With PET-MAD-S 1.6+D3(BJ) (machine-learned potential), we obtain for triclinic ordered In0.5Ga0.5P0.25Sb0.5As0.25 [P1] a mean atomic volume of 27 Å^3/atom.

Calculations on NbW2 [I4/mmm] with GGA-PBE yield a mean atomic volume of 17 Å^3/atom.